Simulation summary

formula & symmetry & theory & b-axis refractive index at 589 nm & refractive index at 589 nm at 30° to the c axis & n (λ = 589 nm, E at 30° to a) \\
\hline
CrTa2O5N & C2/m & r²SCAN+U shifted to the HSE06 gap & 2.26 & 2.52 & 2.66 \\